monoclinic Cd3ZnS2Te2 (space group No. 6), neutral V_Zn center, 32-atom supercell, referenced to the pure elements | DFT-HSE06 (remark: doubtful: it includes the strain energy of another functional's geometry) | formation energy: 3.70 eV
rhombohedral CrRh4Ga3 (space group No. 166), neutral V_Rh center (14-fold site), 32-atom supercell | DFT-r2SCAN | mean outward shift of the defect site's first shell of neighbours: -0.026 Å | largest shift of a host atom: 0.125 Å
tetragonal Ba2In7Al (space group No. 115), neutral V_Ba center, 30-atom supercell, referenced to the pure elements | DFT-r2SCAN | formation energy: 3.05 eV
monoclinic Ga5AlN4As2 (space group No. 8), neutral V_As center (next to 2 Al and 2 Ga), 36-atom supercell, referenced to the pure elements | DFT-r2SCAN | formation energy: 0.68 eV
hexagonal SrPt6Ga4 (space group No. 187), Pb_Ga center (9-fold site), 1 of 12 replaced | DFT-r2SCAN | density of states within about 0.4 eV of the Fermi level: 0.362 states/eV per atom
hexagonal LaRhGe (space group No. 194), (11-20) face, 4.2 Å thick film | r2SCAN+SOC | work function: 3.73 eV
triclinic Al3GaP2As2 (space group No. 2) | DFT-r2SCAN | mean electron effective mass: 0.26 electron masses
InGa3Al4As8 (space group Pm), neutral As vacancy (site 7 of 8), 64-atom cell | DFT-PBEsol (remark: doubtful: the moment doesn't fit the electron count, so bands are partly filled on this k-mesh) | net spin moment of the cell: 0.750 μB | largest spin moment on one atom: 0.072 μB
triclinic ZnGa2S2Se2 (space group No. 1) | DFT-r2SCAN | shear modulus (Hill average): 29.68 GPa | Young's modulus (Hill average): 73.97 GPa | highest zone-centre vibration of the computed cell: 354.9 cm⁻¹ | Poisson's ratio (Hill average): 0.246 | longitudinal speed of sound in a polycrystal: 4.431 km/s | transverse speed of sound in a polycrystal: 2.572 km/s
orthorhombic RbLiBr2 (space group No. 71), neutral Li_i center, 40-atom supercell, referenced to the pure elements | DFT-PBEsol (remark: doubtful) | formation energy: 1.01 eV
orthorhombic Sr2Cu2SbAs (space group No. 74) | DFT (LDA) (remark: doubtful: it includes the strain energy of another functional's geometry) | formation energy: -0.69 eV per atom
orthorhombic YAlO3 (yttrium orthoaluminate) (space group No. 62), (001) face, 5.2 Å thick film | DFT-HSE06 | surface energy: 1.44 J/m²
cubic Al3InN4 (space group No. 221) | SevenNet-0 (machine-learned potential) | formation energy: -0.60 eV per atom
Sn4PtS10 (space group C2/m), sheet, 1 layer | r2SCAN+D3(BJ) | ionization potential: 6.73 eV
tetragonal PtAu2Cu4 (space group No. 139), Al_Pt center, 1 of 4 replaced | DFT-r2SCAN | density of states within about 0.4 eV of the Fermi level: 0.316 states/eV per atom
monoclinic NbVW2Ti4C8 (space group No. 12) | SOGGA | calculated band gap: 0.00 eV